First-principles data

## Ca2B5O9Br in Pnn2
r2SCAN meta-GGA results
me* (DOS): 0.63 m_e
electron effective density of states (Nc) at 300 K: 1.3e+19 cm^-3
E_CB2 − E_CB1: 0.36 eV
effective mass of holes: 7.0 m_e
hole density-of-states effective mass: 6.5 m_e
300 K effective density of valence-band states NV: 4.1e+20 cm^-3

## Dy3CuSnS7 in P6_3
r2SCAN meta-GGA results
me* (DOS): 1.4 m_e
electron effective density of states (Nc) at 300 K: 4.2e+19 cm^-3
E_CB2 − E_CB1: 0.32 eV
effective mass of holes: 1.3 m_e
hole density-of-states effective mass: 1.9 m_e
300 K effective density of valence-band states NV: 6.6e+19 cm^-3

## BiTiSbO6 in P-31c
r2SCAN meta-GGA results
me* (DOS): 0.75 m_e
electron effective density of states (Nc) at 300 K: 1.6e+19 cm^-3
E_CB2 − E_CB1: 0.20 eV
effective mass of holes: 0.63 m_e
hole density-of-states effective mass: 0.62 m_e
300 K effective density of valence-band states NV: 1.2e+19 cm^-3

## Na3Ba2EuBiSb2 in Amm2
r2SCAN+rVV10 results
me* (DOS): 0.29 m_e
electron effective density of states (Nc) at 300 K: 4e+18 cm^-3
spacing of the two lowest conduction bands in the spin channel of the CBM: 0.29 eV
energy distance to the bottom of the conduction band of opposite spin: 0.17 eV
effective mass of holes: 14 m_e
hole density-of-states effective mass: 5.6 m_e